Within PBEsol+DMFT, tetragonal intermetallic MoIrNiZn in I-4m2 (constrained to the TaIrNiZn lattice) is found to have a largest screened d-shell local moment in the paramagnetic phase of 0.254 μB, a largest unscreened (instantaneous) d-shell local moment of 1.779 μB and a quasiparticle mass enhancement of 1.399.
Within r²SCAN, tetragonal intermetallic YRh2Sn in I4/mmm is found to have a formation energy from the elements of -0.8 eV/atom.
monoclinic strontium yttrium silver selenide Sr2YAgSe4 in P2/m was studied in DFT-LDA (remark: doubtful: it includes the strain energy of another functional's geometry), where its formation energy from the elements equals -1.6 eV/atom.
ZrNi5As in P4/mmm was studied in HSE, where its computed E_g equals 0.0 eV.
Within r²SCAN, monoclinic Ga2Se3 ((001) in-plane biaxial strain of +0.8%) is found to have a strain energy E_s of 0.775 meV atom⁻¹ and an average in-plane normal stress (+ tensile, − compressive) of 0.605 GPa.
tetragonal Ce4Mn4SiGe3 in I4mm (external pressure of 15 GPa) was studied in GGA-PBEsol, where its V/N equals 16 Å³ per atom.
Within MACE-MPA-0+D3(BJ) (machine-learned potential), Hg5S4Te in R3m is found to have a lowest zone-center optical phonon frequency (negative if imaginary) of 12.00 cm^-1.
Within r²SCAN, tetragonal Ca4AsTe2Cl in I4/mmm is found to have a lowest zone-center optical phonon frequency (negative if imaginary) of 45.61 cm^-1.
Within r2SCAN+rVV10+SOC, orthorhombic cadmium zinc telluride Cd3ZnTe4 in Amm2 (-3% uniaxial strain parallel to [100]) is found to have a V/N of 33 Å³ per atom.
rock-salt SrO in Fm-3m ((110) in-plane biaxial strain of +2.4%, no out-of-plane cell relaxation) was studied in GGA-PBEsol, where its lowest zone-center optical phonon frequency (negative if imaginary) equals 156.3 cm^-1, its average electronic part of the relative permittivity equals 3.870 and its directionally averaged long-wavelength refractive index equals 1.967. As measured, unstrained SrO (Fm-3m) has an electronic permittivity of 3.3 (square of refractive index). As measured, unstrained SrO (rock-salt, Fm-3m) has a refractive index of 1.87 (at 589 nm).
Within SCAN, orthorhombic InGa2AlSb2As2 in Amm2 (remark: doubtful: it includes the strain energy of another functional's geometry) is found to have a formation energy from the elements of -0.3 eV/atom.
Within PET-MAD-S 1.6 (machine-learned potential), cubic In2Ge2Te7 in Fd-3m is found to have a V/N of 32 Å³ per atom.